DFT results

[r²SCAN] Ba2K2SCl4 (Cm, monoclinic): V/N = 31.6 Å3/atom
[r²SCAN] orthorhombic perovskite OsNaO3: ρ_calc = 8.03 g/cm^3, formation energy with respect to competing phases = 7 meV atom⁻¹, cohesive energy = 4.98 eV/atom
[r²SCAN] SrLa2CuO5 (Pnnm): ρ_calc = 5.92 g/cm^3, formation energy with respect to competing phases = 163 meV atom⁻¹, cohesive energy = 5.84 eV/atom
[r2SCAN+DMFT at 600 K with a fixed double counting] Sn14Ru6Fe (Im-3m, cubic), double counting: fixed, bands: r2scan, kelvin: 600: relative DMFT spectral weight of the magnetic ions at the poorer gap edge (taken as 0 for no gap or a gap set by a wide band) = 0.00 %
[HSE06] Ge2Te3 (C2/c, monoclinic): theoretical Eg (direct) = 0.96 eV, theoretical band-gap energy (incl. SOC) = 0.70 eV
[r²SCAN] NaAgMoO4 (Imma), (010) surface: surface formation energy = 0.46 J m-2
[r²SCAN] CdPt4PaTh4 (P4/m, tetragonal): enthalpy of formation = -0.98 eV/atom
[r²SCAN] Al3Mn4Si5 (C2, monoclinic): shear modulus of elasticity = 106 GPa, elastic modulus (E) = 258 GPa
[r2SCAN+U] NiSi2O5 (P1, triclinic): V/N = 12.7 Å3/atom
[r2SCAN+rVV10] Ru2P2Se (P21, monoclinic): V/N = 15.2 Å3/atom
[r²SCAN] MoY (C2/m, monoclinic) (remark: the magnetic order is undecided): largest site-resolved magnetic moment = 0.40 μ_B, saturation magnetisation μ_0M_s = 0.02 T, magnitude of the spin polarisation of the Fermi-level density of states = 7 %, E(lowest non-FM order) − E(FM) = -3 meV per magnetic atom
[r²SCAN] Ga3Ge2 (Cmce, orthorhombic): enthalpy of formation = 0.07 eV/atom
[PBEsol+DMFT at 300 K with a fixed double counting, paramagnetic] LuCoC (P42/mmc), double counting: fixed, bands: pbesol, kelvin: 300: Eg (DMFT, paramagnetic) = 0.0 eV, DMFT mass enhancement = 2.34, γ_DMFT per f.u. = 16.0 mJ/(mol K²), largest persistent on-site moment along one axis in the paramagnetic DMFT solution = 0.46 μ_B, largest DMFT instantaneous on-site magnetic moment (z component) = 1.53 μ_B
[r²SCAN] Fe4Co3Ni (P4/mmm): shear modulus of elasticity = 85 GPa, elastic modulus (E) = 223 GPa
[PBEsol] Fe2Ti5GeC5 (P4/mmm, tetragonal): net spin moment = 0.00 μB/atom
[r2SCAN+rVV10] ScCu3O3 (Pnna, orthorhombic): V/N = 11.8 Å3/atom
[r²SCAN] Mn4TiZr(11-23) surface (R3m, rhombohedral): surface formation energy = 1.94 J m-2
[r²SCAN] Ti3MgO4N2 (P1, triclinic): enthalpy of formation = -2.63 eV/atom
[r²SCAN] RuSi2 (P4/mmm): net spin moment = 0.00 μB/atom
[r²SCAN] BeOs3Zr3Si2(10-10) surface (P-62m, hexagonal): workfunction = 4.10 eV
[r2SCAN+rVV10] Na4MgWO6 (C2/c): net spin moment = 0.00 μB/atom
[r²SCAN] OsSnNa2O6 (R3, rhombohedral): theoretical band-gap energy = 0.61 eV
[r2SCAN+rVV10] AlC (C2/m, monoclinic): V/N = 11.3 Å3/atom
[HSE06] RbTlI2Br2 (Pnna): V/N = 47.5 Å3/atom